Relaxed structures from a DFT study of interstitial Li at the C core of the basal 30° Shockley partial in SiC (P63mc)

They can include metastable forms and reference structures, such as a clean host or a free molecule. Learned potentials proposed many of the starting structures, and made any amorphous part.

The defect in the dipole's cell (C448LiSi448, charge +3), relaxed in r2SCAN:
897
Lattice="19.1785 -20.1684 -0.681 18.2296 20.1684 0.7312 0 0 12.3107" pbc="T T T"
C 20.714 -0.312 0.028
Si 17.157 0.314 0.046
Si 20.818 -2.202 0.145
C 15.409 -0.33 0.103
Si 11.874 0.271 0.07
C 17.269 -17.957 0.181
Si 20.835 -17.332 0.188
C 20.887 -15.443 0.244
C 20.898 -5.353 0.248
Si 19.106 -4.731 0.235
C 19.055 -2.834 0.167
C 24.44 -2.797 0.198
Si 15.5 -2.22 0.203
Si 26.218 -2.162 0.224
C 15.552 -15.434 0.278
Si 19.115 -14.808 0.254
C 19.141 -12.913 0.288
C 24.502 -12.927 0.312
Si 15.588 -12.286 0.322
Si 20.926 -12.29 0.289
C 15.593 -10.403 0.324
C 20.932 -10.398 0.302
Si 17.371 -9.772 0.302
Si 22.714 -9.765 0.324
C 17.363 -7.879 0.287
C 22.706 -7.862 0.32
Si 15.584 -7.262 0.301
Si 20.918 -7.247 0.287
C 15.565 -5.376 0.276
Si 13.786 -4.76 0.317
Si 24.473 -4.704 0.284
C 13.749 -2.864 0.284
Si 10.248 -2.321 0.345
C 13.806 -12.903 0.362
C 10.257 -10.392 0.427
C 26.288 -10.404 0.384
Si 12.037 -9.775 0.376
Si 28.071 -9.772 0.449
C 12.033 -7.894 0.358
Si 10.252 -7.29 0.419
Si 26.284 -7.221 0.392
C 10.248 -5.418 0.423
C 26.28 -5.303 0.361
C 28.067 -7.856 0.473
Si 8.476 -4.79 0.495
Si 29.894 -4.708 0.534
C 8.487 -2.909 0.533
C 31.67 -5.348 0.588
C 29.932 -2.799 0.586
Si 4.993 -2.223 0.646
Si 8.667 0.251 0.588
C 3.216 -2.845 0.659
Si 31.752 -2.197 0.674
C 5.073 -0.329 0.741
C 31.867 -0.297 0.815
Si 3.322 0.313 0.769
Si 35.42 0.322 0.823
Si 30.149 0.363 0.878
C 3.425 2.202 0.867
Si 7.049 2.789 0.935
Si 33.746 2.849 0.949
C 8.849 2.114 0.987
C 30.206 2.247 1.013
C 7.091 4.684 0.993
Si 5.303 5.338 0.961
Si 7.111 7.859 1.039
Si 28.496 2.973 1.144
Si 10.7 5.3 1.123
Si 32.024 5.381 1.064
C 10.691 7.213 1.123
C 28.486 4.818 1.165
Si 26.707 5.427 1.247
C 26.708 7.297 1.236
Si 12.473 7.855 1.207
Si 28.487 7.908 1.173
C 12.465 9.755 1.215
Si 24.924 10.399 1.229
C 24.926 12.279 1.223
Si 12.472 12.92 1.243
C 24.996 2.259 1.333
C 12.5 4.686 1.262
C 23.182 4.755 1.331
Si 16.08 5.354 1.333
C 16.054 7.248 1.286
C 21.384 7.266 1.314
Si 17.828 7.879 1.307
Si 23.151 7.9 1.289
C 17.818 9.767 1.293
C 23.148 9.776 1.267
Si 14.249 10.39 1.26
Si 19.595 10.4 1.293
C 14.252 12.292 1.278
C 19.602 12.293 1.298
Si 17.826 12.915 1.305
Si 23.155 12.907 1.269
C 17.85 14.805 1.333
C 23.171 14.79 1.298
Si 16.08 15.437 1.33
Si 21.406 15.43 1.333
C 14.344 2.19 1.43
C 19.71 2.216 1.441
Si 12.53 2.792 1.361
Si 17.92 2.84 1.437
Si 23.213 2.874 1.386
C 17.868 4.727 1.365
Si 21.4 5.378 1.35
C 16.128 17.334 1.388
Si 17.921 17.963 1.407
Si 25.07 0.373 1.476
C 17.998 19.859 1.484
C 18.069 -0.322 1.589
C 23.357 -0.298 1.553
Si 14.46 0.302 1.611
Si 19.812 0.322 1.552
C 19.93 -17.96 1.712
Si 18.169 -17.327 1.73
C 16.399 -2.847 1.74
C 21.734 -2.822 1.705
Si 18.155 -2.211 1.696
Si 23.501 -2.189 1.704
C 12.667 -0.353 1.706
C 18.215 -15.439 1.787
Si 16.45 -14.802 1.818
Si 21.793 -14.815 1.793
C 21.819 -12.916 1.826
Si 18.254 -12.289 1.832
Si 23.606 -12.295 1.849
C 18.26 -10.401 1.839
Si 20.04 -9.769 1.838
C 14.695 -7.881 1.849
C 20.031 -7.872 1.827
Si 18.249 -7.254 1.819
C 18.228 -5.365 1.785
C 23.582 -5.335 1.824
Si 16.445 -4.741 1.797
Si 21.781 -4.721 1.782
C 27.2 -2.731 1.829
Si 12.834 -2.236 1.813
C 16.471 -12.912 1.851
Si 12.926 -12.273 1.912
C 12.927 -10.398 1.906
C 23.61 -10.397 1.869
Si 14.704 -9.771 1.867
Si 25.393 -9.764 1.913
C 25.387 -7.85 1.921
Si 12.914 -7.269 1.885
Si 23.597 -7.236 1.863
C 12.895 -5.38 1.87
Si 11.114 -4.764 1.943
Si 27.188 -4.673 1.907
Si 9.363 -9.776 1.975
C 9.36 -7.902 1.962
Si 7.586 -7.279 2.021
Si 28.966 -7.232 2.029
C 7.595 -5.403 2.043
C 28.974 -5.319 2.043
C 11.07 -2.832 1.95
Si 5.834 -4.752 2.102
Si 32.582 -4.726 2.15
Si 7.66 -2.262 2.112
Si 29.036 -2.181 2.121
C 5.873 -2.857 2.158
C 32.628 -2.824 2.211
Si 2.343 -2.209 2.208
C 7.829 -0.37 2.186
Si 34.432 -2.203 2.253
C 2.415 -0.314 2.284
C 34.516 -0.306 2.349
Si 0.664 0.319 2.306
Si 6.021 0.288 2.269
C 29.225 -0.286 2.393
Si 32.768 0.333 2.379
C 6.125 2.173 2.44
Si 4.342 2.821 2.424
Si 27.612 0.55 2.505
C 32.847 2.22 2.483
C 4.394 4.712 2.483
Si 9.782 2.731 2.618
Si 31.107 2.873 2.553
C 9.793 4.646 2.624
C 31.126 4.753 2.608
Si 8.001 5.311 2.557
C 8.008 7.221 2.583
C 27.608 2.359 2.704
Si 29.375 5.423 2.692
C 29.375 7.293 2.703
Si 9.793 7.849 2.651
C 9.787 9.755 2.678
Si 11.57 10.391 2.744
Si 25.836 2.935 2.84
C 25.826 4.794 2.807
Si 13.398 5.333 2.802
C 13.377 7.233 2.761
C 24.043 7.283 2.826
Si 15.155 7.868 2.812
Si 20.492 7.888 2.85
Si 25.815 7.907 2.781
C 15.144 9.761 2.806
C 20.485 9.771 2.831
C 25.814 9.776 2.76
Si 16.925 10.395 2.829
Si 22.259 10.403 2.811
C 11.569 12.301 2.768
C 16.93 12.292 2.84
C 22.265 12.29 2.81
Si 15.152 12.914 2.826
Si 20.492 12.915 2.837
C 11.609 2.136 2.901
C 22.36 2.23 2.946
C 15.193 4.715 2.872
C 20.529 4.737 2.902
Si 18.745 5.364 2.897
Si 24.048 5.404 2.853
C 18.722 7.256 2.854
C 15.176 14.809 2.855
C 20.513 14.801 2.865
Si 18.746 15.435 2.882
C 18.79 17.33 2.937
C 26.055 -0.255 3.046
C 17.041 2.206 2.985
Si 15.243 2.828 2.957
Si 20.574 2.851 2.965
C 15.409 -0.335 3.142
C 20.711 -0.312 3.112
Si 17.155 0.312 3.1
Si 22.451 0.339 3.07
C 19.055 -2.834 3.249
Si 20.817 -2.202 3.225
C 17.269 -17.957 3.259
Si 20.835 -17.332 3.264
C 20.888 -15.442 3.321
Si 19.115 -14.808 3.331
C 15.565 -5.376 3.35
C 20.897 -5.353 3.327
Si 19.105 -4.731 3.314
C 13.748 -2.868 3.337
C 24.448 -2.791 3.275
Si 15.498 -2.223 3.265
Si 26.231 -2.148 3.303
Si 11.796 0.259 3.298
C 15.553 -15.434 3.356
C 13.806 -12.903 3.439
C 19.141 -12.913 3.365
C 24.5 -12.924 3.389
Si 15.588 -12.286 3.398
Si 20.926 -12.29 3.366
C 15.593 -10.403 3.399
C 20.932 -10.398 3.38
Si 17.371 -9.772 3.379
Si 22.714 -9.766 3.401
C 12.033 -7.894 3.434
C 17.363 -7.879 3.363
C 22.706 -7.862 3.398
Si 15.585 -7.263 3.378
Si 20.918 -7.247 3.365
C 26.281 -5.303 3.438
Si 13.787 -4.762 3.386
Si 24.476 -4.7 3.362
C 10.256 -10.391 3.506
C 26.288 -10.404 3.461
Si 12.037 -9.775 3.451
Si 28.071 -9.772 3.526
Si 10.252 -7.293 3.484
Si 26.284 -7.221 3.469
C 10.245 -5.422 3.488
C 28.067 -7.856 3.551
Si 8.473 -4.797 3.581
Si 29.893 -4.708 3.614
C 8.474 -2.92 3.64
Si 10.226 -2.32 3.584
C 31.67 -5.348 3.666
C 3.215 -2.845 3.73
C 29.929 -2.798 3.67
Si 4.991 -2.223 3.711
Si 31.748 -2.194 3.755
C 5.075 -0.328 3.781
Si 3.322 0.313 3.825
Si 8.592 0.266 3.825
C 31.849 -0.294 3.901
Si 35.422 0.322 3.902
C 3.426 2.201 3.941
Si 30.119 0.37 3.968
Si 7.033 2.806 4.017
Si 33.747 2.85 4.027
Si 5.298 5.344 4.039
C 8.812 2.138 4.082
C 30.206 2.246 4.094
C 7.082 4.695 4.072
Si 32.024 5.381 4.141
Si 7.111 7.859 4.116
C 10.217 -0.509 4.164
Si 28.491 2.945 4.226
C 28.483 4.802 4.245
Si 10.701 5.301 4.195
C 10.691 7.213 4.199
C 12.505 4.691 4.332
Si 26.709 5.423 4.326
C 26.709 7.295 4.314
Si 12.474 7.854 4.283
Si 28.486 7.909 4.252
C 12.465 9.754 4.292
C 23.149 9.776 4.345
Si 14.249 10.39 4.338
Si 24.924 10.4 4.305
C 24.927 12.279 4.298
Si 12.472 12.92 4.321
Si 23.155 12.908 4.343
C 24.999 2.265 4.409
Si 12.541 2.804 4.426
C 17.866 4.725 4.443
C 23.182 4.755 4.409
Si 16.077 5.351 4.41
Si 21.401 5.378 4.428
C 16.053 7.246 4.364
C 21.384 7.266 4.391
Si 17.827 7.878 4.385
Si 23.151 7.9 4.366
C 17.817 9.766 4.37
Si 19.595 10.4 4.371
C 14.252 12.292 4.356
C 19.602 12.293 4.376
Si 17.826 12.915 4.383
C 17.85 14.805 4.412
C 23.17 14.791 4.369
Si 16.08 15.437 4.409
Si 21.405 15.43 4.407
Si 25.102 0.385 4.541
C 14.359 2.192 4.501
C 19.706 2.215 4.519
Si 17.916 2.838 4.515
Si 23.215 2.874 4.463
C 16.128 17.334 4.466
Si 17.921 17.963 4.486
C 23.377 -0.292 4.623
Si 19.8 0.321 4.631
C 17.999 19.859 4.564
C 18.046 -0.32 4.668
Si 14.544 0.301 4.669
C 19.933 -17.961 4.79
Si 18.17 -17.328 4.807
C 16.385 -2.842 4.819
C 21.738 -2.82 4.782
Si 18.146 -2.21 4.774
Si 23.506 -2.184 4.779
C 12.852 -0.37 4.753
C 18.216 -15.44 4.865
Si 16.45 -14.802 4.895
Si 21.789 -14.81 4.871
C 16.47 -12.911 4.929
C 21.817 -12.914 4.904
Si 18.254 -12.289 4.91
Si 23.605 -12.294 4.927
C 18.259 -10.401 4.917
C 23.61 -10.397 4.947
Si 14.709 -9.777 4.944
Si 20.039 -9.769 4.916
C 14.706 -7.894 4.926
C 20.03 -7.871 4.905
Si 18.246 -7.254 4.897
Si 23.597 -7.236 4.94
C 12.93 -5.421 4.946
C 18.223 -5.363 4.864
C 23.583 -5.335 4.9
Si 16.438 -4.739 4.875
Si 21.783 -4.72 4.859
C 27.195 -2.735 4.909
Si 12.881 -2.264 4.881
Si 12.926 -12.272 4.989
C 12.928 -10.397 4.984
Si 25.393 -9.764 4.991
C 9.364 -7.892 5.04
C 25.388 -7.85 4.998
Si 12.932 -7.29 4.961
Si 11.157 -4.854 5.009
Si 27.187 -4.674 4.985
C 11.176 -3.022 4.996
Si 9.364 -9.771 5.053
Si 7.584 -7.283 5.099
Si 28.966 -7.232 5.107
C 7.585 -5.411 5.12
C 28.973 -5.321 5.121
Si 5.822 -4.76 5.178
Si 32.582 -4.727 5.227
C 5.836 -2.872 5.235
Si 7.589 -2.26 5.184
Si 29.022 -2.171 5.202
C 32.63 -2.826 5.287
Si 2.352 -2.209 5.286
Si 34.433 -2.203 5.33
C 7.598 -0.362 5.266
C 2.436 -0.314 5.363
C 34.518 -0.307 5.425
Si 0.674 0.318 5.384
Si 5.912 0.306 5.353
C 29.163 -0.266 5.465
Si 32.772 0.334 5.451
C 6.099 2.188 5.519
Si 4.329 2.834 5.503
C 32.848 2.221 5.56
Si 31.109 2.875 5.629
C 4.388 4.721 5.561
Si 8.001 5.314 5.632
Si 9.797 2.751 5.679
C 9.798 4.656 5.7
C 31.127 4.754 5.685
C 8.008 7.223 5.661
Si 9.793 7.849 5.729
C 27.594 2.36 5.783
Si 29.375 5.424 5.764
C 13.375 7.23 5.839
C 29.376 7.294 5.779
C 9.787 9.755 5.755
C 25.816 9.779 5.837
Si 11.57 10.391 5.821
C 11.569 12.301 5.845
C 10.238 -0.528 5.915
Si 25.828 2.938 5.919
C 25.824 4.796 5.886
Si 13.396 5.33 5.882
Si 24.047 5.406 5.931
C 18.722 7.256 5.931
C 24.043 7.284 5.903
Si 15.154 7.867 5.89
Si 20.492 7.888 5.927
Si 25.816 7.908 5.858
C 15.143 9.76 5.884
C 20.485 9.771 5.909
Si 16.925 10.395 5.906
Si 22.26 10.404 5.888
C 16.93 12.292 5.917
C 22.267 12.292 5.888
Si 15.152 12.914 5.904
Si 20.493 12.915 5.915
C 15.176 14.808 5.932
C 20.516 14.803 5.943
Si 27.614 0.552 5.991
C 11.637 2.16 5.958
C 22.361 2.23 6.023
Si 15.239 2.827 6.036
Si 20.575 2.851 6.042
C 15.191 4.714 5.953
C 20.529 4.736 5.979
Si 18.745 5.364 5.973
Si 18.748 15.436 5.96
C 18.795 17.331 6.015
C 25.995 -0.277 6.119
Si 22.456 0.339 6.14
C 17.037 2.206 6.067
C 20.714 -0.312 6.184
Si 11.88 0.286 6.178
Si 17.149 0.313 6.199
C 17.269 -17.957 6.336
Si 20.835 -17.332 6.344
C 19.055 -2.834 6.323
Si 20.818 -2.202 6.3
C 15.394 -0.33 6.253
C 15.553 -15.434 6.434
C 20.887 -15.442 6.399
Si 19.115 -14.808 6.41
C 19.141 -12.913 6.443
Si 20.926 -12.29 6.445
C 17.362 -7.878 6.442
Si 20.918 -7.247 6.442
C 15.561 -5.374 6.431
C 20.897 -5.353 6.404
Si 19.105 -4.73 6.39
Si 24.473 -4.704 6.44
C 13.739 -2.86 6.436
C 24.44 -2.798 6.354
Si 10.231 -2.389 6.435
Si 15.495 -2.219 6.356
Si 26.218 -2.163 6.38
C 13.806 -12.902 6.517
C 24.501 -12.926 6.467
Si 15.588 -12.285 6.478
C 15.592 -10.403 6.48
C 20.932 -10.398 6.458
C 26.288 -10.404 6.539
Si 12.037 -9.774 6.531
Si 17.37 -9.771 6.458
Si 22.714 -9.765 6.479
C 12.032 -7.892 6.513
C 22.706 -7.861 6.475
Si 15.583 -7.261 6.456
Si 26.284 -7.221 6.547
C 26.28 -5.303 6.517
Si 13.782 -4.758 6.47
C 10.257 -10.391 6.583
Si 28.071 -9.772 6.604
C 28.067 -7.856 6.629
Si 10.252 -7.289 6.572
C 10.246 -5.412 6.574
Si 8.467 -4.801 6.645
C 31.67 -5.349 6.743
Si 29.894 -4.708 6.689
C 8.473 -2.921 6.676
C 29.932 -2.799 6.741
Si 8.602 0.283 6.695
C 3.218 -2.845 6.815
Si 4.994 -2.224 6.799
Si 31.752 -2.197 6.829
C 5.076 -0.329 6.897
Si 3.323 0.313 6.926
C 31.867 -0.297 6.971
Si 35.421 0.322 6.979
Si 30.149 0.363 7.033
C 3.425 2.202 7.023
C 8.842 2.122 7.135
Si 7.041 2.798 7.088
Si 33.746 2.849 7.105
C 7.089 4.689 7.148
Si 5.3 5.341 7.116
C 30.206 2.247 7.169
Si 32.024 5.381 7.219
Si 7.111 7.859 7.194
Si 28.496 2.973 7.299
C 28.486 4.818 7.32
Si 10.7 5.301 7.276
C 10.691 7.212 7.278
Si 28.487 7.908 7.329
C 12.5 4.687 7.416
Si 26.707 5.427 7.403
C 16.053 7.247 7.441
C 26.708 7.297 7.391
Si 12.473 7.855 7.361
Si 23.151 7.9 7.444
C 12.464 9.755 7.37
C 17.817 9.766 7.448
C 23.149 9.776 7.423
Si 14.249 10.39 7.416
Si 19.595 10.4 7.448
Si 24.924 10.399 7.384
C 14.252 12.292 7.433
C 24.927 12.279 7.378
Si 12.472 12.92 7.398
Si 23.155 12.907 7.424
C 24.996 2.259 7.489
Si 12.532 2.797 7.514
Si 23.213 2.874 7.542
C 17.867 4.727 7.52
C 23.182 4.755 7.487
Si 16.079 5.353 7.487
Si 21.4 5.378 7.506
C 21.384 7.266 7.469
Si 17.828 7.879 7.462
C 19.602 12.293 7.453
Si 17.826 12.915 7.461
C 17.85 14.805 7.489
C 23.171 14.791 7.453
Si 16.08 15.437 7.486
Si 21.406 15.43 7.488
C 16.128 17.334 7.543
Si 25.07 0.373 7.631
C 14.342 2.191 7.585
C 19.709 2.216 7.596
Si 17.918 2.84 7.591
Si 17.921 17.963 7.563
C 17.998 19.859 7.64
C 18.064 -0.322 7.742
C 23.357 -0.298 7.708
Si 19.81 0.322 7.706
Si 14.456 0.305 7.765
C 19.93 -17.96 7.868
Si 18.169 -17.327 7.885
C 18.215 -15.439 7.942
Si 21.793 -14.815 7.948
C 18.226 -5.364 7.941
Si 21.781 -4.721 7.937
C 16.394 -2.845 7.894
C 21.734 -2.822 7.861
Si 18.152 -2.211 7.85
Si 23.502 -2.189 7.859
C 12.642 -0.344 7.871
Si 16.451 -14.802 7.973
C 16.471 -12.912 8.007
C 21.819 -12.917 7.981
Si 18.254 -12.289 7.987
Si 23.606 -12.294 8.004
C 18.26 -10.401 7.995
C 23.61 -10.397 8.024
Si 14.703 -9.77 8.022
Si 20.039 -9.768 7.994
C 14.693 -7.878 8.004
C 20.031 -7.871 7.983
Si 12.912 -7.267 8.04
Si 18.248 -7.254 7.975
Si 23.597 -7.236 8.019
C 12.889 -5.373 8.025
C 23.582 -5.335 7.98
Si 16.442 -4.74 7.953
C 27.2 -2.731 7.985
Si 12.833 -2.239 7.969
Si 12.926 -12.272 8.067
C 12.927 -10.397 8.061
Si 9.364 -9.774 8.131
Si 25.393 -9.764 8.069
C 9.361 -7.899 8.117
C 25.387 -7.85 8.076
Si 11.107 -4.766 8.099
Si 27.188 -4.673 8.063
C 11.049 -2.815 8.099
Li 10.378 -0.666 8.052
Si 7.586 -7.281 8.177
Si 28.966 -7.232 8.185
C 7.594 -5.405 8.199
C 28.974 -5.319 8.199
Si 5.833 -4.754 8.257
Si 32.582 -4.726 8.305
C 5.876 -2.857 8.313
Si 7.662 -2.272 8.266
Si 29.036 -2.181 8.276
C 7.855 -0.372 8.335
C 32.628 -2.824 8.367
Si 2.345 -2.209 8.364
Si 34.432 -2.203 8.409
C 2.418 -0.314 8.441
Si 6.024 0.289 8.426
C 29.225 -0.286 8.548
C 34.516 -0.306 8.505
Si 0.665 0.319 8.462
Si 32.768 0.333 8.534
C 6.129 2.172 8.595
C 32.847 2.22 8.638
Si 4.342 2.82 8.58
C 4.395 4.712 8.639
Si 27.612 0.55 8.661
Si 31.107 2.873 8.708
Si 8 5.312 8.712
C 8.009 7.221 8.738
Si 9.782 2.736 8.779
C 9.793 4.646 8.779
C 31.126 4.753 8.764
Si 29.375 5.423 8.847
Si 9.793 7.85 8.807
C 9.787 9.755 8.833
C 27.608 2.359 8.859
C 13.376 7.233 8.916
C 29.375 7.294 8.859
Si 25.815 7.907 8.936
C 25.815 9.777 8.915
Si 11.57 10.391 8.899
C 11.569 12.301 8.923
Si 25.836 2.935 8.996
C 15.193 4.715 9.027
C 25.826 4.794 8.962
Si 13.399 5.335 8.957
Si 24.048 5.405 9.009
C 18.721 7.256 9.009
C 24.043 7.283 8.981
Si 15.155 7.869 8.967
Si 20.492 7.888 9.005
C 15.144 9.761 8.961
C 20.485 9.771 8.986
Si 16.925 10.395 8.984
Si 22.26 10.403 8.966
C 16.93 12.292 8.995
C 22.266 12.29 8.966
Si 15.152 12.914 8.982
Si 20.493 12.915 8.993
C 15.176 14.809 9.01
C 20.514 14.802 9.021
Si 18.747 15.435 9.037
C 11.621 2.153 9.066
C 17.04 2.206 9.14
C 22.36 2.23 9.101
Si 15.244 2.829 9.113
Si 20.574 2.851 9.12
C 20.529 4.736 9.057
Si 18.744 5.364 9.052
C 18.792 17.33 9.092
C 26.055 -0.255 9.201
Si 22.451 0.339 9.225
C 15.403 -0.333 9.297
C 20.71 -0.312 9.266
Si 17.154 0.312 9.254
C 17.269 -17.957 9.414
Si 20.837 -17.333 9.419
C 19.054 -2.833 9.403
C 24.448 -2.791 9.43
Si 15.495 -2.223 9.421
Si 20.817 -2.202 9.38
C 15.553 -15.434 9.511
C 20.888 -15.443 9.477
Si 19.116 -14.808 9.487
C 19.141 -12.914 9.521
C 24.5 -12.924 9.545
Si 20.927 -12.29 9.522
C 20.932 -10.398 9.535
Si 17.371 -9.772 9.534
C 17.362 -7.878 9.518
Si 15.583 -7.262 9.534
Si 20.918 -7.247 9.52
C 15.562 -5.375 9.505
C 20.897 -5.353 9.482
Si 13.783 -4.761 9.544
Si 19.105 -4.73 9.469
Si 24.476 -4.7 9.517
C 13.74 -2.865 9.494
Si 26.231 -2.148 9.458
Si 11.876 0.311 9.526
C 13.806 -12.902 9.595
Si 15.588 -12.285 9.553
C 15.592 -10.403 9.554
C 26.288 -10.404 9.617
Si 12.037 -9.774 9.607
Si 22.714 -9.766 9.557
C 12.033 -7.892 9.59
C 22.706 -7.862 9.553
Si 10.252 -7.29 9.642
Si 26.284 -7.221 9.625
C 10.246 -5.414 9.649
C 26.281 -5.303 9.593
C 10.256 -10.39 9.661
Si 28.071 -9.772 9.682
C 28.067 -7.856 9.706
Si 8.468 -4.803 9.741
C 31.67 -5.348 9.821
Si 29.893 -4.708 9.769
C 8.467 -2.926 9.804
C 29.929 -2.798 9.825
Si 10.222 -2.367 9.797
C 3.219 -2.844 9.886
Si 4.997 -2.223 9.87
Si 31.748 -2.194 9.91
C 5.087 -0.328 9.939
Si 3.328 0.312 9.981
Si 8.594 0.273 10.008
C 31.849 -0.294 10.057
Si 35.422 0.322 10.057
Si 30.118 0.37 10.123
C 3.428 2.2 10.098
C 8.817 2.139 10.241
C 30.206 2.246 10.249
Si 7.035 2.806 10.176
Si 33.747 2.85 10.182
C 7.084 4.694 10.228
Si 5.299 5.343 10.195
C 10.238 -0.511 10.294
Si 32.024 5.381 10.296
Si 7.111 7.859 10.272
Si 28.491 2.945 10.381
C 28.483 4.802 10.4
Si 10.701 5.302 10.353
C 10.691 7.213 10.354
Si 12.474 7.854 10.439
Si 28.486 7.909 10.407
C 12.465 9.754 10.448
C 12.508 4.699 10.491
Si 26.709 5.423 10.481
C 16.052 7.247 10.519
C 21.384 7.266 10.547
C 26.709 7.295 10.469
Si 17.827 7.878 10.54
Si 23.151 7.9 10.521
C 17.817 9.766 10.526
C 23.149 9.777 10.5
Si 14.249 10.39 10.493
Si 19.595 10.4 10.526
Si 24.924 10.4 10.462
C 14.252 12.292 10.511
C 19.602 12.293 10.531
C 24.927 12.28 10.455
Si 12.472 12.92 10.476
Si 17.826 12.915 10.539
Si 23.155 12.908 10.5
C 23.172 14.792 10.526
C 24.999 2.265 10.564
Si 12.549 2.82 10.599
Si 23.215 2.874 10.618
C 17.866 4.726 10.598
C 23.182 4.755 10.564
Si 16.077 5.352 10.566
Si 21.4 5.378 10.583
C 17.85 14.805 10.567
Si 16.08 15.437 10.564
Si 21.407 15.43 10.563
C 16.129 17.334 10.621
Si 17.921 17.963 10.641
Si 25.102 0.385 10.696
C 14.363 2.195 10.659
C 19.707 2.215 10.674
Si 17.916 2.838 10.67
C 17.999 19.859 10.72
C 18.047 -0.32 10.822
C 23.376 -0.292 10.778
Si 14.561 0.304 10.84
Si 19.801 0.321 10.785
C 19.933 -17.961 10.945
C 21.738 -2.82 10.937
Si 18.146 -2.21 10.928
Si 23.506 -2.184 10.934
C 12.874 -0.367 10.947
Si 18.171 -17.328 10.963
C 18.216 -15.44 11.02
Si 21.79 -14.811 11.027
C 18.223 -5.363 11.018
Si 16.438 -4.739 11.031
Si 21.783 -4.72 11.014
C 16.385 -2.842 10.972
Si 12.885 -2.266 11.05
Si 16.451 -14.802 11.051
C 16.471 -12.911 11.084
C 21.817 -12.914 11.059
Si 12.926 -12.272 11.144
Si 18.254 -12.289 11.065
Si 23.606 -12.295 11.083
C 12.928 -10.397 11.139
C 18.259 -10.401 11.072
C 23.61 -10.397 11.102
Si 14.709 -9.777 11.1
Si 20.039 -9.769 11.072
Si 25.393 -9.764 11.146
C 14.706 -7.894 11.082
C 20.03 -7.871 11.06
Si 12.932 -7.29 11.118
Si 18.246 -7.254 11.052
Si 23.597 -7.236 11.095
C 12.93 -5.421 11.104
C 23.583 -5.335 11.055
Si 27.187 -4.674 11.14
C 27.195 -2.735 11.064
Si 9.365 -9.771 11.209
C 9.364 -7.892 11.196
C 25.388 -7.85 11.153
Si 11.158 -4.852 11.181
C 11.18 -3.019 11.195
Si 7.585 -7.282 11.257
Si 28.966 -7.232 11.262
C 7.587 -5.409 11.281
C 28.973 -5.321 11.277
Si 5.824 -4.759 11.337
Si 32.582 -4.727 11.382
C 5.84 -2.872 11.394
C 32.63 -2.826 11.442
Si 7.594 -2.256 11.356
Si 2.353 -2.209 11.442
Si 29.022 -2.171 11.357
C 7.617 -0.361 11.445
Si 34.433 -2.203 11.485
C 2.438 -0.314 11.516
Si 0.674 0.318 11.539
Si 5.927 0.304 11.518
C 29.163 -0.266 11.621
C 34.517 -0.307 11.58
Si 32.772 0.334 11.606
C 6.103 2.187 11.676
C 32.848 2.221 11.715
Si 4.332 2.832 11.66
C 4.389 4.72 11.717
Si 9.803 2.747 11.847
Si 31.109 2.875 11.784
C 31.127 4.754 11.84
Si 8.003 5.312 11.79
C 8.009 7.221 11.816
C 27.594 2.36 11.938
C 9.799 4.654 11.857
Si 29.375 5.424 11.919
C 29.376 7.294 11.934
Si 9.793 7.849 11.885
C 9.787 9.755 11.911
C 25.824 4.796 12.041
Si 13.398 5.334 12.042
C 13.376 7.233 11.996
Si 15.155 7.868 12.046
Si 25.816 7.908 12.013
C 15.144 9.761 12.039
C 25.816 9.779 11.993
Si 11.57 10.391 11.977
Si 22.26 10.404 12.044
C 11.569 12.301 12.001
C 22.267 12.292 12.043
C 10.252 -0.517 12.053
Si 27.614 0.552 12.146
C 11.642 2.156 12.117
Si 25.828 2.938 12.074
C 15.193 4.715 12.109
C 20.529 4.736 12.134
Si 18.745 5.364 12.129
Si 24.047 5.406 12.086
C 18.722 7.256 12.086
C 24.043 7.284 12.059
Si 20.492 7.888 12.083
C 20.485 9.772 12.064
Si 16.925 10.395 12.062
C 16.93 12.292 12.073
Si 15.152 12.914 12.059
Si 20.493 12.915 12.07
C 15.176 14.808 12.087
C 20.516 14.803 12.099
Si 18.748 15.436 12.115
C 17.04 2.207 12.223
C 22.362 2.23 12.178
Si 15.242 2.829 12.197
Si 20.575 2.851 12.197
C 18.795 17.331 12.17
C 25.995 -0.277 12.275
Si 22.456 0.339 12.295
